[HSE06] BaSrCd2 [R3m]: formation energy = -0.24 eV per atom
[r2SCAN+rVV10] C4H6Te4 [P2_1/c]: formation energy = 0.21 eV per atom